Within r2SCAN+rVV10, w-Al0.75Sc0.25N:(Hf,C) with Hf substituting 8.33% of cations and C substituting 8.33% of anions (σ = 0, single SQS configuration, Al32Sc12Hf4C4N44) is found to have a static permittivity perpendicular to c (at fixed strain) of 9.89 and a static permittivity along c (at fixed strain) of 15.58.